{"compound": "Al3Sc3In2N8", "space_group": "Pm", "method": "PBEsol", "directionally averaged hole effective mass (harmonic mean) [m0]": 0.656}
{"compound": "Ga3SeS2", "space_group": "C2/m", "system": "(010)-plane biaxial strain: +0.8%", "method": "LDA", "theoretical direct gap Eg,dir [eV]": 1.062}
{"compound": "2H-InCuO2", "method": "LDA", "bulk modulus K [GPa]": 143}
{"compound": "Sn2CuAg5", "space_group": "Pm", "method": "PET-OMat-S (machine-learned potential)", "mean atomic volume [Å^3/atom]": 18.7}
{"compound": "beta-K2SO4-type Ba2SiO4", "method": "HSE06@PBE", "theoretical direct gap Eg,dir [eV]": 6.606}
{"compound": "Ge2SSe", "system": "isolated sheet, uniaxially strained by +1% along a shortest lattice vector", "method": "LAK", "remark": "doubtful", "ionization energy [eV]": 4.30}
{"compound": "V2BiGdO8", "space_group": "I-4m2", "method": "r2SCAN", "total magnetic moment per atom [μB/atom]": 0.58}
{"compound": "BiSeBr", "space_group": "Pnma", "method": "r2SCAN+D3(BJ)", "directionally averaged hole effective mass (harmonic mean) [m0]": 0.882}
{"compound": "wurtzite InSb", "space_group": "P6_3mc", "method": "PBE", "elastic tensor component C44 [GPa]": 15.66, "νH": 0.279, "empirical-model Hv [GPa]": 2.873, "vL (polycrystal) [km/s]": 3.397, "transverse wave speed cT in a polycrystalline solid [km/s]": 1.880, "θD from elastic constants [K]": 188.0, "measured": "InSb (F-43m): longitudinal speed of sound = 3.7 km/s, transverse speed of sound = 1.91 km/s (293 K), Debye temperature = 200 K (calorimetric, limit at 0 K); InSb (sphalerite, F-43m): Poisson's ratio = 0.27, Vickers hardness = 2.2 GPa (50 g load)"}
{"compound": "Ti3HfO8", "space_group": "C222", "system": "uniaxial strain ∥ [100]: +2.25%", "method": "PBEsol", "remark": "doubtful", "directionally averaged hole effective mass (harmonic mean) [m0]": 2.220}
{"compound": "Ga3InP4", "space_group": "R3m", "system": "(0001)-plane biaxial strain: -3%", "method": "PBEsol", "remark": "without LO-TO splitting", "highest phonon wavenumber at q = 0 (without LO–TO splitting) [cm^-1]": 392}
{"compound": "In3FeLu", "space_group": "P4/mmm", "method": "PBE", "total magnetic moment per atom [μB/atom]": 0.13}